First-principles data

RhIr2Cu (space group C2/m)
functional: r2SCAN
product of resistivity and electron mean free path along the least favourable axis: 18.2 ×10⁻¹⁶ Ω m²

Sc4PdGa3 (space group P4/mmm)
functional: r2SCAN
product of resistivity and electron mean free path along the least favourable axis: 42.7 ×10⁻¹⁶ Ω m²